Computed values

With DFT-PBEsol, we obtain for a (001) slab of K2OsBr6 [C2/m] (17.8 Å thick layer) a surface energy of 0.08 J/m2. Calculations on a (10-10) slab of La2CrAl3 [P6_3/mmc] (14.8 Å thick layer) with DFT-HSE06 (remark: doubtful: it includes the strain energy of another functional's geometry) yield a surface energy of 1.05 J/m2. With DFT-r2SCAN, we obtain for the (100) surface of ScRhPtIn [I-4m2] (10.7 Å film) a surface energy of 1.56 J/m2. Calculations on a (100) slab of LaPtAlSi2 [I4mm] (8.7 Å thick layer) with PET-OMAD-S (machine-learned potential) yield a surface energy of 1.02 J/m2. Calculations on a (100) slab of Ag2CuSnSe4 [I-4] (11.7 Å thick layer) with DFT-HSE06 (remark: doubtful: it includes the strain energy of another functional's geometry) yield a surface energy of 0.39 J/m2. With DFT (LDA), we obtain for the (11-20) surface of CaScCu2Ge2 [P-3m1] (8.4 Å film) (remark: doubtful: it includes the strain energy of another functional's geometry) a surface energy of 1.47 J/m2. Calculations on a (001) slab of La3IrPt [C2/m] (9.4 Å thick layer) with DFT-r2SCAN yield a surface energy of 0.54 J/m2. With DFT-PBEsol, we obtain for a (110) slab of Co4CuAl5 [P4/mmm] (8.0 Å thick layer) a surface energy of 2.20 J/m2. With SevenNet-0 (machine-learned potential), we obtain for a (100) slab of CoCu4Al5 [C2/m] (5.0 Å thick layer) a surface energy of 1.39 J/m2. Calculations on a (001) slab of FePd3Au [C2/c] (6.7 Å thick layer) with MACE-MPA-0 (machine-learned potential) yield a surface energy of 1.24 J/m2. Calculations on the (010) surface of GaAl3N2P2 [Cm] (6.9 Å film) with DFT (LDA) (remark: doubtful: it includes the strain energy of another functional's geometry) yield a surface energy of 0.65 J/m2. Calculations on a (010) slab of Sc6PtCu5 [Cmmm] (6.8 Å thick layer) with DFT-PBEsol yield a surface energy of 1.50 J/m2. With DFT (LDA), we obtain for a (10-10) slab of Fe7GaAl4 [P-3m1] (10.5 Å thick layer) (remark: doubtful: it includes the strain energy of another functional's geometry) a surface energy of 2.73 J/m2. Calculations on the (100) surface of Au3SnSb2 [I4/mmm] (4.0 Å film) with PET-MAD-S 1.6 (machine-learned potential) yield a surface energy of 0.44 J/m2. With rev-vdW-DF2, we obtain for a (110) slab of WRu3Si2 [P4/mmm] (8.1 Å thick layer) (remark: doubtful: it includes the strain energy of another functional's geometry) a surface energy of 2.51 J/m2. Calculations on the (11-20) surface of TiCoAl2 [R3m] (5.7 Å film) with DFT-PBEsol yield a surface energy of 1.52 J/m2. With r²SCAN+SOC, we obtain for a (110) slab of Sc3Zn2Ga [P4/mmm] (9.3 Å thick layer) a surface energy of 1.42 J/m2. With HISS, we obtain for the (100) surface of CaMnFeSi2 [I-4m2] (5.8 Å film) (remark: doubtful: it includes the strain energy of another functional's geometry) a surface energy of 1.20 J/m2. Calculations on the (110) surface of NiCuAl2 [Fm-3m] (4.1 Å film) with DFT (LDA) (remark: doubtful: it includes the strain energy of another functional's geometry) yield a surface energy of 1.59 J/m2. With WC, we obtain for the (11-20) surface of Hf2C [R-3m] (6.5 Å film) (remark: doubtful: it includes the strain energy of another functional's geometry) a surface energy of 3.07 J/m2. With DFT-PBEsol, we obtain for the (001) surface of PtGeSb [P21/c] (11.7 Å film) a surface energy of 0.98 J/m2. Calculations on a (010) slab of NbPd2 [Immm] (9.8 Å thick layer) with DFT-r2SCAN yield a surface energy of 2.49 J/m2. Calculations on a (110) slab of Au3Ag2 [P4/m] (18.0 Å thick layer) with PET-OMAD-S (machine-learned potential) yield a surface energy of 1.27 J/m2. Calculations on a (110) slab of Ca5AuZn4 [P4/mmm] (10.2 Å thick layer) with DFT-r2SCAN yield a surface energy of 0.72 J/m2.